* Ru (0001), bare, reaction Hf(NMe2)4 → C8H23HfN4* + H* (by C-H scission; Hf(NMe2)4 = tetrakis(dimethylamido)hafnium) at a full inhibitor layer of diethyl disulfide (bound by Et2S2 → 2 C2H5S*; 2.5 per nm²), 1.57 nm² surface unit cell: r²SCAN+rVV10 (remark: the inhibitors move aside, over an unknown barrier) QTAIM charge of the reacting Ru atom at the transition state 0.07 e, QTAIM charge of the reacting C atom at the transition state 0.35 e, QTAIM charge of the reacting H atom at the transition state -0.13 e